DFT results

LiRh3 (space group Imm2) by r²SCAN + Boltzmann transport (remark: this method missed its lab check) -> electron mean free path λ along a at 295 K, from the ρλ product and the phonon-limited resistivity 6.22 nm, b-axis electron mean free path at 295 K, ρλ/ρ_ph 5.33 nm, c-axis electron mean free path at 295 K, ρλ/ρ_ph 5.72 nm, current-weighted average electronic mean free path in the a direction at 295 K 6.96 nm, current-weighted electron mean free path along the b axis at 295 K 5.97 nm, c-axis electron mean free path at 295 K (current-weighted average) 6.33 nm